Simulation summary

At the DFT-r2SCAN level, a Ga atom (with a share of the trapped electrons; neighbours O at 1.95, 1.97 and 2.00 Å; H at 1.77 Å; nearest metal Ga at 2.52 Å; 1.34 Å from the defect) at an O vacancy holding one H (charge -1; as H on metal; the missing O was bonded to 1 In and 2 Ga; nearest metals Ga at 1.3 Å, Ga at 2.0 Å, In at 2.2 Å, Ga at 3.5 Å and Ga at 3.6 Å) in amorphous In-Ga-O with In:Ga = 1:5 (remark: a learned potential made the glass; metals trap two of the electrons, and in HSE06 such forms are almost never as stable as charge +1) shows a defect-induced increase in the s-electron population of the atom's sphere of 0.06.
According to r2SCAN with semicore states, a Ga atom (bonded to 5 O at 1.87 to 2.06 Å) in In-Ga-Zn oxide (amorphous, 1:4:1 metal atomic ratio) (defect-free, quenched sample 6) (remark: such values missed their lab check; a learned potential made the glass) has a ⁷¹Ga quadrupolar coupling constant C_Q of -12.6 MHz.
According to CCSD(T) with measured sublimation enthalpies and rev-vdW-DF2's formation energy of the solid, the reaction Nb(CH3O)5(g) + 2 SiH2I2(g) → NbSi2(s) + 5 HCHO(g) + 5/2 H2(g) + 4 HI(g) has a Δ<sub>r</sub>H(298 K) of 8.02 eV.
According to DFT-PBEsol, polar orthorhombic (Pca21) Hf0.75Zr0.25O2 with Ge on 3.12% of the cation sites (stress-free, one quasi-random Hf23Zr8GeO64 cell, uniform polarization reversal through the tetragonal structure) (remark: the same calculation in r2SCAN+rVV10 missed its lab check; real films switch at far lower fields) has an E<sub>c</sub> (intrinsic, max. path slope, forward) of 12.9 MV/cm and an intrinsic coercive field from the maximum slope of the switching path, backward of 12.2 MV/cm.
According to optB88-vdW//rev-vdW-DF2, the reaction SiH3Cl* → SiH3* + Cl* on Si-terminated PtSi(011) (axes b < a < c) precovered with 15.8 Si per nm² (1.58 nm² cell) (remark: the same calculation in rev-vdW-DF2 missed its lab check on clean surfaces' barriers; the search may have missed a lower arrangement of the layer; it binds differently on the clean surface) has a change in apparent activation energy relative to the clean surface, both measured from the gas phase of -0.01 eV.
At the r2SCAN+rVV10 on rescaled r2SCAN geometries level, He<sub>i</sub> diffusion in Pd<sub>2</sub>Si (dipalladium silicide) [P-62m] (remark: not checked against measurements) shows a classical (001) in-plane migration barrier (no ZPE) of 1.70 eV and a diffusion barrier in the (001) plane with r2SCAN zero-point correction of 1.70 eV.
At the DFT-r2SCAN level, N<sub>i</sub> in monoclinic zirconium(IV) oxide [P2<sub>1</sub>/c] (net spin 0 μB at charge +1 and 1 μB at charge 0, in a metastable form at charge +1) (remark: one charge is never the lowest (negative U)) shows a generalized coordinate change ΔQ, charge states +1/0 of 6.48 amu^½ Å and a ΔR<sub>max</sub> between charge states +1 and 0 of 0.97 Å.
At the rev-vdW-DF2 level, the loss of one Cl atom from adsorbed MoCl<sub>4</sub> to the Mo(321) surface, leaving MoCl<sub>3</sub>* and Cl*, at a CH<sub>3</sub> precoverage of 7.2 per nm² (1.11 nm² cell) (remark: the saddle has no imaginary mode on a rigid slab; the layer rearranges into a higher form than its reference, and a lower one may exist; the search may have missed a lower arrangement of the layer) shows a stretched Mo-Cl bond length in the TS geometry (bond breaking) of 3.08 Å, a net QTAIM charge on the adsorbate in the transition state of -1.60 e and a ZPE(TS) − ZPE(reactant state) of -0.02 eV.
According to r2SCAN+rVV10, CaTiO<sub>3</sub> (perovskite, 8 f.u. cell, 4 Bi in place of Ca, 4 Sc in place of Ti) (one quasi-random cell, stress-free, space group Cc, pseudocubic axes a ≤ b ≤ c) (remark: not checked against measurements; the perovskite cell's tilts and polarity may come from its cation order; the cell is polar, so this may be a frozen ferroelectric's response; includes local shifts around the defects) has a P<sub>ion</sub> (formal charges) of 47.8 μC/cm2.
At the LAK on r2SCAN geometries level, an O atom (bonded to 2 In and 1 Zn at 1.93 to 2.12 Å) (the lower in coupling of 2 such) in amorphous In-Zn-O with In:Zn = 2:1 (defect-free, quenched sample 8) (remark: such values missed their lab check; a learned potential made the glass) shows a NQCC C_Q for ¹⁷O of 3.57 MHz.
At the DD-PBE0 on HSE06 geometries level, the (Zn<sub>Ga</sub> + Li<sub>i</sub>) complex in β-gallium sesquioxide [C2/m] (charge +1, spin 1/2, on the Ga site with 4 O at a mean 1.84 Å, about C1 symmetry) shows a total spin population on the Ga atoms of -0.02 electrons, a total spin population on the Li atoms of 0.00 electrons, a total spin population on the O atoms of 1.02 electrons and a total spin population on the Zn atoms of 0.00 electrons.
At the LAK on r2SCAN geometries level, a Ga atom (bonded to 4 O; 3.09 Å from the defect) at an O vacancy with one H 2.1 Å away (charge -1; as H on metal; the missing O was bonded to 1 In, 1 Ga and 1 Zn; the metals nearest to the vacant site are Zn at 1.5 Å, Ga at 1.6 Å, In at 2.4 Å, Ga at 3.1 Å and Zn at 3.3 Å) in amorphous In-Ga-Zn oxide (In:Ga:Zn = 1:3:2) (remark: such values missed their lab check; a learned potential made the glass; the structure isn't a minimum in HSE06; metals trap two of the electrons, and in HSE06 such forms are almost never as stable as charge +1) shows a ⁷¹Ga quadrupolar coupling constant C_Q of 16.1 MHz.
At the optB88-vdW on rev-vdW-DF2 geometries level, an ordered monolayer of the thiol C4H10S (R-SH → RS* + H*, R = butyl, H* on a surface anion) on clean RuO<sub>2</sub>(110) surface (5.1 molecules per nm², 2 per cell) (remark: not checked against measurements; r2SCAN+rVV10's magnetism here may be an artefact; without spin, though the layer may be magnetic) shows a grafting energy per molecule from the vapour onto the ungrafted surface (favourable when negative) of -2.26 eV.
At the DD-PBE0 on HSE06 geometries level, Ga on Si's site next to vanadium (V, which isn't a vacancy) on Si's site in 4H-SiC [P63mc] (4H polytype, charge -1, spin 1/2, on the hexagonal site of Si and the quasi-cubic site of Si, about Cs symmetry, nucleus: C with 2 Si at 1.84 Å, 1 V at 1.92 Å and 1 Ga at 2.02 Å, 1.92 Å from the atom with the most spin) shows an isotropic ¹³C hyperfine coupling constant of -20.9 MHz, an anisotropic ¹³C HFC A<sub>aniso</sub> (A∥ = A<sub>iso</sub> + 2A_aniso) of -2.01 MHz and an atomic spin population (Voronoi partitioning) of -0.022 electrons.
At the DFT-HSE06 level, an O vacancy with added F near the interface of Al2O3 on Ge(001) (0.4 Å into the amorphous Al2O3 from interface 1, the upper (001) face of Ge against Al2O3) (remark: one site in one model; includes a wider rearrangement of the stack; the carrier is trapped on other atoms nearby; its rebonding leaves an atom further out short of a bond; not checked against measurements) shows an energy required to remove the F atom to a free neutral atom at fixed defect charge -2 of 4.54 eV.
At the r2SCAN+rVV10 level, (0001)-oriented wurtzite-type Zn<sub>0.67</sub>Mg<sub>0.33</sub>O between Mo-terminated MoN(0001) electrodes at zero bias (8 cation planes thick, ordered alloy with zigzag chains of the rarer cation, NiAs-type MoN strained to fit the film, single domain) (remark: not checked against measurements; an interface reacted; carriers spilled into the film in r2SCAN+rVV10, so barriers and fields reflect a pinned band edge, not the interface) shows an internal electric field along the film normal (positive along the polarization) of -2.1 MV/cm.
At the r2SCAN+rVV10 + transition-state theory with a kT/h prefactor level, Si DB with Si_2O backbonding near the HfO<sub>2</sub>/Si(001) interface (0.4 Å into the Si from interface 1, the upper (001) face of Si against HfO2, total charge 0, reaction: Si-H + H′2 → Si-H′ + HH′) (remark: one path at one site in one model; the products have a lower arrangement; the same calculation in HSE06 missed its lab check) shows a log10 k_−1 (k_−1 in s⁻¹, reverse step, ZPE-corrected) at 125 °C of -10.6 and a log10 k_−1 (k_−1 in s⁻¹, reverse step, ZPE-corrected) at 400 °C of -0.7.
At the PBEsol on r2SCAN geometries level, Re<sub>Si</sub> in Ni<sub>3</sub>Si (trinickel silicide) [Pm-3m] (remark: not checked against measurements) shows a dissolution energy of Re with elemental bulk Re and Si as reference states of 2.46 eV.
According to r2SCAN on r2SCAN+rVV10 geometries, the reaction Te-O + H2O → Te-OH + H-O of one molecule with one Te-O bond in glassy TeO<sub>2</sub> (lowest found in a search over such bonds) (remark: the same calculation in r2SCAN+rVV10 missed its lab check on reaction energies; a learned potential made the glass; the attacked bond doesn't fully break) has a product-state energy with the free molecule plus empty glass as the zero of energy (negative = more stable) of -0.44 eV.
According to RPBE, gold diffusion along the Σ5 (210)[001] symmetric tilt grain boundary in fcc rhodium (remark: the same calculation in r2SCAN missed its lab check) has a vacancy-mediated migration barrier of substitutional Au on Rh sites along [001], as an Au–vacancy pair of 1.43 eV, a vacancy-mediated migration barrier of substitutional Au on Rh sites along [1-20], as an Au–vacancy pair of 1.58 eV, an Au interstitial/interstitialcy migration energy, [001] direction of 1.36 eV and an Au interstitial/interstitialcy migration energy, [1-20] direction of 1.88 eV.
According to PBE0-D3(BJ)//ωB97X-D3(BJ), the gas-phase protolysis Hf(N(CH3)2)3Cp + N2H4 → Hf(N(CH3)2)3(NH2NH) + CpH (remark: the same calculation in ωB97M-V missed its lab check on activation energies) has an enthalpy of activation at 298 K (singlet pathway, from separated reactants) of 68.2 kJ mol⁻¹.
According to HISS, N replacing O near the interface of an amorphous SiO<sub>2</sub> layer on amorphous InGaZnO<sub>4</sub> (1.3 Å into the amorphous InGaZnO4 from interface 1, at a site bonded to 1 Ga + 2 In) (remark: one site in one model; includes a wider rearrangement of the stack; not converged with the cell's size; the same calculation in HSE06 missed its lab check) has a Hubbard U of the defect level, U_eff, with q = +2 as the middle charge state of -0.10 eV and a Hubbard U of the defect level, U_eff, with q = +1 as the middle charge state of -0.96 eV.
At the DFT-r2SCAN level, an In atom (bonded to 5 O; 2.34 Å from the defect) at an O vacancy (charge 0; the missing O was bonded to 3 In; nearest metals In at 2.3 Å, In at 2.3 Å, In at 2.4 Å, In at 2.8 Å and In at 3.2 Å) in amorphous In-Zn-O with In:Zn = 5:1 (remark: not checked against measurements; a learned potential made the glass; with the core hole its sign may differ) shows an In 1s binding energy shift without final-state effects, relative to the In average in the defect-free film of 0.55 eV and an initial-state indium 1s core-electron binding energy minus that of the same atom without the defect of 0.33 eV.
At the DFT-r2SCAN level, NbAl<sub>3</sub> (niobium trialuminide) [I4/mmm] (D022 structure) shows a Bader charge of Al on the site with 8 Al and 4 Nb neighbors of 0.15 e.